Computed values

At the HSE06-D3(BJ)//r2SCAN+rVV10 level, the etch step Br(g) → Br (on its neighbour Si), with the surface's Si-Si parted (the first reaction of Br• near the Si-Si dimer bond of (*Si)2(*SiF)SiF) on mono-F-terminated Si(100)-(2×1) (one F bonded to each dimer atom) (1.18 nm² supercell) (remark: this method missed its lab check on barriers; a barrierless path may exist; a lower path may exist; another bond may react more easily; its electronic state is in doubt; other bonds change too; semilocal DFT tends to lower or remove radicals' barriers; the etchant has already bound at the start; the path was followed in a higher electronic state; the saddle may be that of another motion; without the halogen atom's spin-orbit coupling) shows an energy of the TS referenced to the separated reactants of -0.69 eV. According to rev-vdW-DF2//r2SCAN+rVV10, the reaction Mg-O-H* + AlMe3 → Mg-O-AlMe2* + CH4 (next cycle's ligand exchange; following O-H* + MgCp2 → O-Mg(C5H5)* + CpH and then O-Mg(C5H5)* + H2O → O-Mg(OH)* + CpH; the grafted Mg is bonded to two O and one OH of the surface) on low-cristobalite SiO2(101) carrying 4.9 single (Q³) SiOH groups per 100 Å² (cell area 1.63 nm²) (remark: r2SCAN+rVV10 missed its lab check on barriers; the reference surface relaxed to a lower form; the starting fragment isn't quite the equation's; the surface rearranged as it relaxed) has an E(TS) − E(separated reactants) of -0.22 eV and a transition-state energy relative to the adsorbed products of 1.28 eV.